Au1 S1 Se1 Y1 (Cmm2, no. 35) was studied in evGW0@PBEsol, where its theoretical bandgap equals 0.97 eV.
Within DFT (r2SCAN), Mg4ZnS3Se2 (R3m) (+0.5% biaxial strain in the (0001) plane) is found to have a theoretical bandgap of 2.78 eV.